Calculated properties

At the r²SCAN level, Sn2Ba4F (space group I4/mmm) shows a resistivity times mean free path along worst axis of 63.0 ×10⁻¹⁶ Ω m².

According to r2SCAN+U, Sr2MnPtO6 (space group I4/m) has a resistivity times mean free path along worst axis of 80.1 ×10⁻¹⁶ Ω m² and a spin polarisation of current of 61 %.

At the r²SCAN level, MnLaGe3 (space group P63/mmc) shows a resistivity times mean free path along worst axis of 27.2 ×10⁻¹⁶ Ω m² and a spin polarisation of current of 38 %.

At the r²SCAN level, Al4ScY3 (space group P4/mmm) shows a resistivity times mean free path along worst axis of 36.1 ×10⁻¹⁶ Ω m².

At the r²SCAN level, Mg6IrPd5 (space group Cmmm) shows a resistivity times mean free path along worst axis of 16.4 ×10⁻¹⁶ Ω m².

According to r²SCAN, RuLaSiN (space group P4/nmm) has a resistivity times mean free path along worst axis of 44.4 ×10⁻¹⁶ Ω m².

According to r²SCAN, TiHfCAs (space group P-3m1) has a resistivity times mean free path along worst axis of 26.6 ×10⁻¹⁶ Ω m².

At the r²SCAN level, Cu2PtSc (space group I4/mmm) shows a resistivity times mean free path along worst axis of 14.7 ×10⁻¹⁶ Ω m².